DFT results

compound & space group & system & functional & result \\
\hline
LuTi2S4I & P4/mmm & - & SevenNet-l3i5 (machine-learned potential) & G_VRH 20.91 GPa; Young's modulus E in the Hill approximation 55.86 GPa; elastic modulus C11 146.6 GPa; elastic modulus C12 59.13 GPa; elastic modulus C13 25.51 GPa; elastic modulus C33 60.60 GPa \\
FLi2 & P-3m1 & - & SevenNet-0 (machine-learned potential) & G_VRH 10.68 GPa; Young's modulus E in the Hill approximation 29.38 GPa; elastic modulus C11 55.09 GPa; elastic modulus C12 30.38 GPa; elastic modulus C13 23.28 GPa; elastic modulus C33 98.39 GPa \\
Hg2Mg2S3Se & P3m1 & - & PET-OMAD-S (machine-learned potential) & G_VRH 14.34 GPa; Young's modulus E in the Hill approximation 39.51 GPa; elastic modulus C11 76.01 GPa; elastic modulus C12 49.81 GPa; elastic modulus C13 38.15 GPa; elastic modulus C33 81.36 GPa \\
Cu2GaO4Sc & P-3m1 & - & LDA & G_VRH 54.19 GPa; Young's modulus E in the Hill approximation 146.4 GPa; elastic modulus C11 230.1 GPa; elastic modulus C12 82.82 GPa; elastic modulus C13 116.5 GPa \\
normal spinel magnesium orthotitanate & Fd-3m & using the Fe2TiO4 cell parameters & PET-OMat-S (machine-learned potential) & G_VRH 61.92 GPa; Young's modulus E in the Hill approximation 157.5 GPa; elastic modulus C11 172.1 GPa; elastic modulus C12 86.28 GPa; elastic modulus C44 79.21 GPa; isotropic Poisson ratio (VRH) 0.272 \\
HfMoS4 & P-6m2 & - & PBE+D3(BJ) & G_VRH 26.09 GPa; Young's modulus E in the Hill approximation 67.06 GPa; elastic modulus C11 170.3 GPa; elastic modulus C12 67.55 GPa; elastic modulus C13 8.74 GPa; elastic modulus C33 54.68 GPa \\
AlCu2O4Sc & P-3m1 & - & PBEsol & G_VRH 56.45 GPa; Young's modulus E in the Hill approximation 151.5 GPa; elastic modulus C11 230.8 GPa; elastic modulus C12 79.19 GPa; elastic modulus C13 108.3 GPa \\
HfSi6C7 & R3m & - & SevenNet-0+D3(BJ) (machine-learned potential) & G_VRH 80.17 GPa; Young's modulus E in the Hill approximation 214.5 GPa; elastic modulus C11 373.3 GPa; elastic modulus C12 156.7 GPa; elastic modulus C13 125.5 GPa; elastic modulus C33 422.9 GPa \\